Simulation summary

When the reaction MoCl5 → MoCl4* + Cl* at a full inhibitor layer of 3-hexyne (bound by hexyne → C6H9* + ½ H2; 3.4 per nm²), less one molecule per cell, on bare Co(0001) (1.47 nm² cell, gas at 10 Pa) is calculated with transition-state theory on optB88-vdW//r2SCAN+rVV10 (remark: not checked against measurements; no saddle was found; the products lie above the transition state; with estimated vibrations), the log10 of the forward rate per site in s⁻¹, ignoring the reverse reaction (400 °C) is 4.1.
We ran transition-state theory on r2SCAN+rVV10 on the reaction OctPO3H2 → C8H18O3P* + H* (by O-H scission, with the H going to the surface's N; OctPO3H2 = octylphosphonic acid) on clean (100)-oriented TiN surface (1.78 nm² cell, gas at 10 Pa) (remark: this method missed its lab check on sticking probabilities; crowded by its periodic images; no saddle was found; the adsorbed molecule has all but reacted) and found that its log10 of the forward rate per site in s⁻¹, ignoring the reverse reaction (250 °C) is 4.2.
We ran transition-state theory on optB88-vdW//r2SCAN+rVV10 on the reaction RuO4 → RuO4* (with its Ru=O added across a bond of the surface's Si, which opens) on dried amorphous SiO2, with strained, exposed Si and 1.4 free OH per nm² (1.45 nm² cell, gas at 10 Pa) (remark: r2SCAN+rVV10 missed its lab check on sticking probabilities; no saddle was found; one patch of a glass that a learned potential made; the slab has a lower form) and found that its log10 of the forward rate per site in s⁻¹, ignoring the reverse reaction (250 °C) is 4.3.
We ran transition-state theory on r2SCAN+rVV10 on the reaction Ru(EtCp)(NC4H4) → RuC11H13N(H)* (in which the surface's O-H bond parts, with what it took from the surface in brackets; Ru(EtCp)(NC4H4) = (ethylcyclopentadienyl)(pyrrolyl)ruthenium) on native oxide of molybdenum, modeled as amorphous MoO₃ with 4.1 OH per nm² (1.46 nm² cell, gas at 10 Pa) (remark: this method missed its lab check on sticking probabilities; a higher saddle may lie on the way; no saddle was found; one patch of a glass that a learned potential made) and found that its log10 of the forward rate per site in s⁻¹, ignoring the reverse reaction (250 °C) is 4.2.
We ran transition-state theory on rev-vdW-DF2//r2SCAN+rVV10 on the reaction PhPO3H2 → PC6H6O3* + H* (PhPO3H2 = phenylphosphonic acid) on non-crystalline Al₂O₃ with 7.2 surface OH groups per square nanometer (1.11 nm² cell, gas at 10 Pa) (remark: this method missed its lab check on sticking probabilities; includes a surface proton's move; no saddle was found; one patch of a glass that a learned potential made; the slab has a lower form) and found that its log10 of the forward rate per site in s⁻¹, ignoring the reverse reaction (250 °C) is 4.3.
We ran transition-state theory on optB88-vdW//r2SCAN+rVV10 on the reaction HfCl4 → HfCl3* + Cl* at a full inhibitor layer of bis(dimethylamino)dimethylsilane (bound by SiMe2(NMe2)2 → SiC4H12N* + C2H6N*; 1.3 per nm²), less one molecule per cell, on bare C54-TiSi2(001) (1.57 nm² cell, gas at 10 Pa) (remark: not checked against measurements; its electronic state is in doubt; no saddle was found; the products lie above the transition state; the slab has a lower form; with estimated vibrations) and found that its log10 of the forward rate per site in s⁻¹, ignoring the reverse reaction (250 °C) is 4.1.
We ran transition-state theory on r2SCAN+rVV10 on the reaction ZrCl4 → ZrCl3* + Cl* on clean W(110) (1.13 nm² cell, gas at 10 Pa) (remark: this method missed its lab check on sticking probabilities; no saddle was found; the adsorbed molecule has a nearly broken bond) and found that its log10 of the forward rate per site in s⁻¹, ignoring the reverse reaction (250 °C) is 4.2.
When the reaction MoO2Cl2 → MoO2Cl* + Cl* at a full inhibitor layer of butanal (bound by butanal → C4H7O* + ½ H2; 3.8 per nm²), less one molecule per cell, on clean Ru(0001) (1.57 nm² cell, gas at 10 Pa) is calculated with transition-state theory on r2SCAN+rVV10 (remark: not checked against measurements; the inhibitors move aside, over an unknown barrier; with estimated vibrations), the log10 of the forward rate per site in s⁻¹, ignoring the reverse reaction (400 °C) is 4.2.
When the reaction MoO2Cl2 → MoO2Cl* + Cl* at a full inhibitor layer of thiophene (bound by thiophene → C4H4S*; 2.6 per nm²), less one molecule per cell, on bare Mo(110) (1.54 nm² cell, gas at 10 Pa) is calculated with transition-state theory on optB88-vdW//r2SCAN+rVV10 (remark: not checked against measurements; with estimated vibrations), the log10 of the forward rate per site in s⁻¹, ignoring the reverse reaction (400 °C) is 4.2.
We ran transition-state theory on rev-vdW-DF2//r2SCAN+rVV10 on the reaction aniline → C6H7N(H)* (in which the surface's O-H bond parts, with what it took from the surface in brackets) on amorphous WO3 with 4.1 OH per nm² (a model of tungsten's native oxide) (1.46 nm² cell, gas at 10 Pa) (remark: this method missed its lab check on sticking probabilities; no saddle was found; one patch of a glass that a learned potential made) and found that its log10 of the forward rate per site in s⁻¹, ignoring the reverse reaction (250 °C) is 4.4.